Calculated properties

We ran r2SCAN+rVV10 on Rb₂PdS₂ in No. 71 and found that its theoretical density is 4.39 g cm⁻³, its energy relative to competing phases is -69 meV per atom and its cohesive energy per atom is 3.52 eV atom⁻¹. We ran r²SCAN on Tl₄Al₃Ge₃O₁₂Br in No. 218 and found that its E_form is -2.03 eV atom⁻¹. We ran r2SCAN+D4 on AlSbI₅ in No. 2 and found that its magnetic moment is 0.00 μB/atom. We ran r2SCAN+rVV10 on Al₂TaO₄(PO₄) in No. 17 and found that its lowest optical phonon frequency at Γ is -47 cm⁻¹ and its highest zone-centre phonon wavenumber with the longitudinal-optical (LO) correction is 1181 cm⁻¹. When Ba₂IrNbO₆ in No. 123 is calculated with r²SCAN, the cell volume per atom is 13.4 Å3/atom. We ran r²SCAN on Pb₄B₅P₅O₂₄ in No. 5 and found that its computed minimum direct energy gap is 3.67 eV. When AsTeI in C2/m is calculated with r2SCAN+D4, the cell volume per atom is 32.4 Å3/atom. When Na₂Be₂AsP in No. 187 (temperature: 300, mass of: As, mass: 31.0) is calculated with Boltzmann equation in PET-MAD, on a structure that the potential relaxed and DFT didn't, with As's mass set to 31, the direction-averaged lattice thermal conductivity κ_lat at 300 K from the phonon BTE with a machine learning potential and one element's atomic mass altered is 14.48 W/(m K), the phonon thermal conductivity κ_ph in the best heat-conducting direction at 300 K with the mass of one atomic species altered (Boltzmann transport, machine learning interatomic potential) is 19.43 W/(m K), the lowest directional κ_L at 300 K from the phonon Boltzmann transport equation using a machine-learning interatomic potential, with one element's mass modified is 4.60 W/(m K), the lattice thermal conductivity anisotropy ratio κ_max/κ_min at 300 K (BTE, machine-learned potential, one element's mass changed) is 4.22, the average κ_L at 300 K without isotope scattering (MLIP, BTE, one element's mass altered) is 14.48 W/(m K) and the mean frequency-normalised phonon broadening at 300 K from Boltzmann transport using an ML force field with one element's atomic mass artificially changed is 0.9 %. When SrPt9Sb2P3 in P63/mmc is calculated with r²SCAN, the cell volume per atom is 18.9 Å3/atom. Experimentally, LuTaO4 (phase not stated) has a density of 9.75 g/cm³. We ran r2SCAN+rVV10 on M-type LuTaO₄ and found that its theoretical density is 9.92 g cm⁻³, its energy relative to competing phases is -67 meV per atom and its cohesive energy per atom is 7.63 eV atom⁻¹. When Tc₁₃ZnSi₂₁P in No. 2 is calculated with r²SCAN, the E_form is -0.53 eV atom⁻¹. We ran HSE on HgF in No. 139 and found that its computed minimum direct energy gap is 3.57 eV. We ran r²SCAN on Pd2ZnAl in P4/mmm and found that its cell volume per atom is 14.1 Å3/atom. When NaLuF₄ in No. 36 is calculated with r2SCAN+rVV10, the magnetic moment is 0.00 μB/atom. When MoPtAl in No. 216 is calculated with r²SCAN, the spectral bandwidth of optical hyperbolicity is 0.00 eV, the C* value in CIELAB colour space is 4, the CIELAB lightness is 82, the redness (a*) is -2, the b* (yellowness/blueness) is -3 and the plasma energy (minimum over polarisation directions) is 2.14 eV. We ran r²SCAN on Li4Zn3O5 in C2 and found that its cell volume per atom is 10.0 Å3/atom. We ran r²SCAN on RbNaNb2O6 in Amm2 (no spin) and found that its computed energy band gap is 2.63 eV. We ran r²SCAN on NiGeS in R3 (remark: without LO-TO splitting) and found that its highest Γ-point phonon frequency is 379 cm⁻¹. When Ca₃AsCl₃ in No. 221 (gap: G0W0, wavelength: 589, thickness: 500) is calculated with r2SCAN with independent particles and G0W0's gap, the polarization-dependent absorption edge shift is 0.00 eV, the linear absorption coefficient at a wavelength of 589 nm is 0.00 per μm, the ε_∞ (IPA) is 3.64 and the V-number is 20.1. We ran r²SCAN on Ca₄Cd₃H in No. 119 and found that its E_form is -0.37 eV atom⁻¹. When LuPdZn in P-62m is calculated with GGA-PBE, the cell volume per atom is 19.1 Å3/atom. When KZn2O(BO3) in R3 is calculated with r²SCAN, the theoretical density is 3.57 g cm⁻³ and the cohesive energy per atom is 4.64 eV atom⁻¹. We ran r²SCAN on Co2UO6 in P-31m and found that its magnetic moment is 0.00 μB/atom. When InSiSe3 in R-3 is calculated with G0W0@r2SCAN (with r2SCAN's spin-orbit coupling added), the computed G0W0+SOC direct band gap is 2.20 eV and the smallest vertical gap minus band gap by single-shot GW including spin-orbit effects is 0.31 eV.